When Ca-doped anatase TiO2 with 1 Ca on the Ti sublattice and 2 H at interstitial sites per 16 f.u. (most stable configuration found, cell and ions fully relaxed, C2 symmetry, ideal anatase axes (a ≤ b), single-domain response at fixed strain, T = 0 K) is calculated with r2SCAN+rVV10 with PBEsol's Born charges and ε∞ (remark: this method missed its lab check), the ⟨εs⟩ is 42.8, the static k-value in the a direction is 50.4, the static permittivity εb is 50.4 and the total (ionic + electronic) dielectric constant in the c direction is 27.6.
When ZrO2 with the monoclinic P21/c structure, Cr acceptors on 18.8% of the cation sublattice, O-site vacancies (4.69%) providing charge compensation (0 GPa, Zr26Cr6O61 quasirandom supercell, single configuration) is calculated with HSE06, the tr(ε^S)/3 (static, relative) is 18.4, the ε_min^S (static, smallest principal value) is 15.9, the intermediate principal value of the clamped static dielectric tensor is 19.4 and the maximum principal value of the clamped static dielectric tensor (constant strain) is 20.0.
When polar orthorhombic (Pca21) ZrO2 with N on 1.56% of the anion sites and F on 1.56% of the anion sites (supercell of Zr32O62NF, σij = 0 for all components) is calculated with LDA, the tr(ε^S)/3 (static, relative) is 24.3, the κ along the long axis a (static, fixed strain) is 21.2, the static relative permittivity εr along the b axis at constant strain is 26.2 and the κ along the polar axis c (static, fixed strain) is 25.5.
We ran r2SCAN+rVV10 on t-Hf0.5Zr0.5O2:Gd (P42/nmc) with 12.5% Gd on the cation sublattice and 3.12% charge-compensating V_O on the O sublattice (in-plane cell vectors of the polar phase's (111) plane scaled by 0% biaxial strain, own orientation of lowest energy, one special quasi-random Hf14Zr14Gd4O62 cell) (remark: this method missed its lab check; the tetragonal cell is distorted, and is tetragonal only on average; nearer to cubic than to tetragonal) and found that its tr(ε^S)/3 (static, relative) is 30.8, its out-of-plane static permittivity at fixed strain, fourfold axis about 55° from the film normal is 27.0, its ε_min^S (static, smallest principal value) is 26.1, its intermediate principal value of the clamped static dielectric tensor is 30.6 and its maximum principal value of the clamped static dielectric tensor (constant strain) is 35.6.
We ran LDA on rutile TiO2 with 1 N for O and 1 interstitial H in 16 formula units (lowest arrangement found, stress-free, space group Cm, the ideal rutile cell's axes a ≤ b, single domain at 0 K and fixed strain) (remark: the same calculation in r2SCAN+rVV10 missed its lab check; the rutile cell can't hold a distortion that may lower it; undoped rutile TiO2 comes out much too soft) and found that its ⟨εs⟩ is 182, its static k-value in the a direction is 130, its static permittivity εb is 161 and its total (ionic + electronic) dielectric constant in the c direction is 256.
When polar orthorhombic (Pca21) ZrO2 with K on 6.25% of the cation sites and compensating vacancies on 4.69% of the O sites (0 GPa, Zr30K2O61 quasirandom supercell, single configuration) is calculated with r2SCAN (remark: a more distorted form of the stress-free polar phase is lower), the tr(ε^S)/3 (static, relative) is 25.2, the κ along the long axis a (static, fixed strain) is 22.3, the static relative permittivity εr along the b axis at constant strain is 25.9 and the κ along the polar axis c (static, fixed strain) is 27.3.
We ran PBEsol on a cell of 16 MgO formula units in the NaCl structure with 4 Be substituting for Mg (one quasi-random cell, (111) film at +2% biaxial strain, space group P1, pseudocubic axes a ≤ b ≤ c, single domain at 0 K and fixed strain) (remark: the same calculation in r2SCAN+rVV10 missed its lab check; for one orientation of the dopants; r2SCAN+rVV10 misses the rise in permittivity seen in real (Be,Mg)O films) and found that its ⟨εs⟩ is 10.8, its total (electronic + ionic) out-of-plane dielectric constant is 10.2, its static k-value in the a direction is 10.4, its static permittivity εb is 10.9 and its total (ionic + electronic) dielectric constant in the c direction is 11.1.
We ran r2SCAN+rVV10 on HfO2 with the monoclinic P21/c structure, Yb acceptors on 18.8% of the cation sublattice, O-site vacancies (4.69%) providing charge compensation (0 GPa, Hf26Yb6O61 quasirandom supercell, single configuration) and found that its tr(ε^S)/3 (static, relative) is 16.4, its ε_min^S (static, smallest principal value) is 14.6, its intermediate principal value of the clamped static dielectric tensor is 16.8 and its maximum principal value of the clamped static dielectric tensor (constant strain) is 17.8.
When tetragonal ZrO2 in P42/nmc with Si at 6.25% of the cation sites and uncompensated O vacancies at 3.12% of the O sites (0 GPa, Zr30Si2O62 quasirandom supercell, single configuration) is calculated with r2SCAN (remark: the same calculation in r2SCAN+rVV10 missed its lab check), the tr(ε^S)/3 (static, relative) is 45.4, the ε_min^S (static, smallest principal value) is 23.4, the intermediate principal value of the clamped static dielectric tensor is 48.5 and the maximum principal value of the clamped static dielectric tensor (constant strain) is 64.2.
When La+W co-substituted Hf0.5Zr0.5O2 with the tetragonal P42/nmc structure (cation-site fractions: 12.5% La, 6.25% W) (0 GPa, Hf13Zr13La4W2O64 quasirandom supercell, single configuration) is calculated with PBEsol (remark: the same calculation in r2SCAN+rVV10 missed its lab check; the tetragonal cell is distorted, and is tetragonal only on average), the tr(ε^S)/3 (static, relative) is 36.0, the ε_min^S (static, smallest principal value) is 23.7, the intermediate principal value of the clamped static dielectric tensor is 35.8 and the maximum principal value of the clamped static dielectric tensor (constant strain) is 48.5.
When Hf0.5Zr0.5O2 with the monoclinic P21/c structure, Sr acceptors on 3.12% of the cation sublattice, O-site vacancies (1.56%) providing charge compensation (in-plane cell vectors of the polar phase's (001) plane scaled by -1% biaxial strain, own orientation of lowest energy, one special quasi-random Zr16Hf15SrO63 cell) is calculated with r2SCAN+rVV10 (remark: not checked against measurements), the tr(ε^S)/3 (static, relative) is 18.1, the clamped out-of-plane static dielectric constant with the long axis normal to the film and the 2-fold axis in-plane is 15.6, the mean high-frequency relative permittivity is 4.72, the ε_min^S (static, smallest principal value) is 15.2, the intermediate principal value of the clamped static dielectric tensor is 19.3 and the maximum principal value of the clamped static dielectric tensor (constant strain) is 19.9.
We ran r2SCAN+rVV10 on t-HfO2:Cd (P42/nmc) with 6.25% Cd on the cation sublattice and 3.12% charge-compensating V_O on the O sublattice (0 GPa, Hf30Cd2O62 quasirandom supercell, single configuration) (remark: this method missed its lab check; the tetragonal cell is distorted, and is tetragonal only on average) and found that its tr(ε^S)/3 (static, relative) is 26.4, its ε_min^S (static, smallest principal value) is 23.3, its intermediate principal value of the clamped static dielectric tensor is 26.7 and its maximum principal value of the clamped static dielectric tensor (constant strain) is 29.1.